Simulation summary

MS2 gives cubic NiMoNbTa in F-43m (at the lattice parameters of TaNbMoRh) a density of states within about 0.2 eV of the Fermi energy of 1.007 states/eV per atom, an average band velocity magnitude at EF of 2.873 10⁵ m/s, an electron spin polarization in an energy window around EF of -13.61 % and a maximum local spin moment of 0.666 Bohr magnetons.

hybrid DFT (HSE06) gives monoclinic HfPbK2Te4 in P2/m a calculated Eg^dir of 1.009 eV.